Calculated properties

| crystal | symmetry | system | method | heat of solution of Nb on Mo's site [eV] | heat of solution of Nb on Mo's site at saturation [eV] | change of volume by one atom of Nb on Mo's site [Å³] |
|---|---|---|---|---|---|---|
| MoB3 | #166 | dilute limit of Nb doping | DFT (r2SCAN) | -2.16 | 0.28 | 2.6 |